{"formula": "CsNiPdF6", "sg": "C2", "xc": "DFT-HSE06", "computed band gap [eV]": 2.8}
{"formula": "GaTi2Si", "sg": "P21/m", "xc": "DFT-r2SCAN", "colour CIELAB (L*)": 76, "colour CIELAB (a*)": 1, "colour CIELAB (b*)": 3, "colour CIELAB (C*)": 3}
{"formula": "RhCaO3", "sg": "P21/m", "xc": "DFT-r2SCAN", "volume [Å³/atom]": 11}
{"formula": "AgK2RbO2", "sg": "Pnnm", "xc": "DFT-HSE06", "computed least direct gap [eV]": 3.13, "computed band gap with spin-orbit coupling [eV]": 3.00}
{"formula": "GaAu3Y2", "sg": "Pmm2", "xc": "DFT-r2SCAN", "elastic constant (C44) [GPa]": 35.0, "elastic constant (C55) [GPa]": 23.5, "elastic constant (C66) [GPa]": 31.7}
{"formula": "AgAuZnAl", "sg": "F-43m", "case": "197Au Mössbauer spectrum", "xc": "DFT-r2SCAN", "quadrupole splitting (Au) [mm/s]": 0.00}
{"formula": "Rh3Co", "sg": "P-6m2", "xc": "DFT-r2SCAN", "plasma frequency [eV]": 5.79, "rms Fermi velocity [×10⁵ m/s]": 3.84, "resistivity times mean free path [×10⁻¹⁶ Ω m²]": 6.59, "lowest plasma frequency [eV]": 3.36, "highest plasma frequency [eV]": 6.68, "resistivity times mean free path along best axis [×10⁻¹⁶ Ω m²]": 5.13}
{"formula": "NBrCl", "sg": "P-1", "xc": "DFT-HSE06", "computed least direct gap [eV]": 3.11, "computed band gap with spin-orbit coupling [eV]": 3.03}
{"formula": "C9H11ClCu2O10", "sg": "Cmcm", "xc": "DFT-HSE06", "sizes of the largest moments within atomic spheres (Cu) [μB]": 0.78}
{"formula": "Cm(OH)2F", "sg": "P21/m", "xc": "DFT-r2SCAN", "mean electron mass [m_e]": 0.56}
{"formula": "Sr2CuFeO3S", "sg": "P4/nmm", "xc": "DFT-r2SCAN", "Neel temperature [K]": 418, "mean field temperature [K]": 994, "Curie Weiss temperature [K]": -1060, "magnon bandwidth [meV]": 107, "fastest magnon speed [km/s]": 45}
{"formula": "FeHoGe2", "sg": "P21/m", "xc": "DFT-r2SCAN", "remark": "metallic, and in good metals electrons carry most of the heat", "bulk over shear modulus": 2.30, "longitudinal sound speed [km/s]": 4.23, "transverse sound speed [km/s]": 2.22, "mean sound speed [km/s]": 2.48, "Debye temperature [K]": 282, "minimum lattice thermal conductivity [W/(m K)]": 0.70}
{"formula": "In6AuGe2", "sg": "P-62m", "xc": "DFT-r2SCAN", "shear modulus [GPa]": 7.8, "Young's modulus [GPa]": 22.4, "Poisson ratio": 0.43, "density [g/cm³]": 8.07, "hydrostatic bulk modulus [GPa]": 56.3, "universal anisotropy index": 5.8}
{"formula": "Pd6GeAs2", "sg": "P-62m", "xc": "DFT-r2SCAN", "unscreened plasma energy of free electrons [eV]": 4.10, "least unscreened plasma energy over polarisations [eV]": 3.91, "lowest plasmon [eV]": 16.34, "plasmonic quality −ε1/ε2 at 633 nm": 0.02, "sunlight absorbed by an opaque piece [%]": 42, "daylight through a 10 nm film [%]": 21}
{"formula": "GaInZnSeS3", "sg": "P1", "xc": "DFT-r2SCAN", "mean electron mass [m_e]": 0.23}
{"formula": "Tm4B3C4", "sg": "P-1", "xc": "DFT-r2SCAN", "interband ε2 (0.5 eV)": 14, "interband ε2 (0.75 eV)": 9.0, "interband ε2 (1 eV)": 7.0, "interband ε2 (1.25 eV)": 6.3, "interband ε2 (1.5 eV)": 6.9, "interband ε2 (2 eV)": 7.8}